Simulation summary

[r2SCAN shifted to the HSE06 gap] monoclinic Ba3ZnIrO6 in No. 15: RI at 589 nm (vibration direction 40° from a) = 2.32, refractive index at 589 nm for light polarized along b = 1.94, RI at 589 nm (37° from the c axis) = 2.07
[r2SCAN shifted to the HSE06 gap] rhombohedral NiSc7Cl12 in No. 148: refractive index for 589 nm light polarised normal to the c axis = 2.53, refractive index for 589 nm light polarised parallel to the c-axis = 1.72
[r2SCAN shifted to the HSE06 gap] rhombohedral BaCa2V2O8 in No. 166: refractive index for 589 nm light polarised normal to the c axis = 2.03, refractive index for 589 nm light polarised parallel to the c-axis = 2.06
[r2SCAN shifted to the HSE06 gap + spin-orbit coupling] tetragonal Rb2CdI2Cl2 in No. 139: refractive index for 589 nm light polarised normal to the c axis = 1.84, refractive index for 589 nm light polarised parallel to the c-axis = 1.95
[r2SCAN shifted to the HSE06 gap] SrHg(SeO3)2 in R-3: refractive index for 589 nm light polarised normal to the c axis = 2.02, refractive index for 589 nm light polarised parallel to the c-axis = 1.85
[r2SCAN shifted to the HSE06 gap] hexagonal K2PbO3 in No. 193: refractive index for 589 nm light polarised normal to the c axis = 2.15, refractive index for 589 nm light polarised parallel to the c-axis = 2.08
[r2SCAN+rVV10 shifted to the HSE06 gap] CsTiSe2 in C2/c: refractive index at 589 nm for light polarized along b = 2.12, RI (589 nm, ⊥ bc plane) = 2.18, refractive index for 589 nm light polarised parallel to the c-axis = 2.68
[r2SCAN+rVV10 shifted to the HSE06 gap] rhombohedral Cu2TcI6 in No. 148: refractive index for 589 nm light polarised normal to the c axis = 2.66, refractive index for 589 nm light polarised parallel to the c-axis = 2.82
[r2SCAN+rVV10 shifted to the HSE06 gap] monoclinic C9H13NO6 in No. 4: refractive index at 589 nm for light polarized along b = 1.56, RI at 589 nm (8° from the c axis) = 1.57, index of refraction at 589 nm approximately perpendicular to the bc-plane = 1.60
[r2SCAN shifted to the HSE06 gap] monoclinic CuAsO4 in No. 15: refractive index at 589 nm for light polarized along b = 2.11, RI at 589 nm (41° from the c axis) = 2.30, RI at 589 nm (vibration direction 34° from a) = 2.41
[r2SCAN shifted to the HSE06 gap] monoclinic K3H5P4O14 in No. 15: RI at 589 nm (vibration direction 18° from a) = 1.51, refractive index at 589 nm for light polarized along b = 1.52, RI at 589 nm (21° from the c axis) = 1.54
[r2SCAN+U shifted to the HSE06 gap] trigonal NiPd2F9 in No. 150: refractive index for 589 nm light polarised normal to the c axis = 1.42, refractive index for 589 nm light polarised parallel to the c-axis = 0.86
[r2SCAN shifted to the HSE06 gap + spin-orbit coupling] Cs3Au2Br in P4/mmm: refractive index for 589 nm light polarised normal to the c axis = 2.51, refractive index for 589 nm light polarised parallel to the c-axis = 2.38
[r2SCAN shifted to the HSE06 gap + spin-orbit coupling] monoclinic Cs2PbHg2Te4 in No. 12: RI at 589 nm (5° from the c axis) = 3.26, index of refraction at 589 nm approximately perpendicular to the bc-plane = 3.72, refractive index at 589 nm for light polarized along b = 3.87
[r2SCAN shifted to the HSE06 gap] monoclinic CsSO3Cl in No. 14: RI at 589 nm (vibration direction 31° from a) = 1.60, refractive index at 589 nm for light polarized along b = 1.63, RI at 589 nm (54° from the c axis) = 1.68
[r2SCAN+rVV10 shifted to the HSE06 gap] triclinic MoO3Cl in No. 1: RI at 589 nm (43° from the c axis) = 2.02, RI at 589 nm (vibration direction 17° from a) = 2.21, refractive index n at 11° from [010] (λ = 589 nm) = 2.39
[r2SCAN+rVV10 shifted to the HSE06 gap] MnPtS4 in C2/m: refractive index at 589 nm for light polarized along b = 4.45, RI at 589 nm (vibration direction 51° from a) = 3.54, RI at 589 nm (23° from the c axis) = 4.55
[r2SCAN+rVV10 shifted to the HSE06 gap] monoclinic Ca3In2As4 in No. 15: RI at 589 nm (32° from the c axis) = 3.63, refractive index at 589 nm for light polarized along b = 3.91, RI at 589 nm (vibration direction 30° from a) = 3.91
[r2SCAN+rVV10 shifted to the HSE06 gap] C12H32CuF2N4O4 in P-1: refractive index n at 56° from [010] (λ = 589 nm) = 1.57, RI at 589 nm (vibration direction 34° from a) = 1.58, refractive index approximately perpendicular to (001) at a wavelength of 589 nm = 1.61
[r2SCAN+rVV10 shifted to the HSE06 gap] chalcopyrite LiGaTe2 in I-42d: refractive index for 589 nm light polarised normal to the c axis = 2.86, refractive index for 589 nm light polarised parallel to the c-axis = 2.93
[r2SCAN shifted to the HSE06 gap] TlThF5 in P21/c: RI at 589 nm (18° from the c axis) = 1.74, RI at 589 nm (vibration direction 46° from a) = 1.74, refractive index at 589 nm for light polarized along b = 1.75
[r2SCAN shifted to the HSE06 gap + spin-orbit coupling] orthorhombic PaO2Cl in No. 63: real part of the refractive index for E ∥ a at 589 nm = 2.04, refractive index at 589 nm for light polarized along b = 2.00, refractive index for 589 nm light polarised parallel to the c-axis = 2.12
[r2SCAN shifted to the HSE06 gap] monoclinic Ba2YBiO6 in No. 12: refractive index at 589 nm for light polarized along b = 2.06, RI (589 nm, ⊥ bc plane) = 2.06, refractive index for 589 nm light polarised parallel to the c-axis = 2.07
[r2SCAN shifted to the HSE06 gap] orthorhombic CaBiGaB2O7 in No. 35: real part of the refractive index for E ∥ a at 589 nm = 2.02, refractive index at 589 nm for light polarized along b = 1.96, refractive index for 589 nm light polarised parallel to the c-axis = 2.00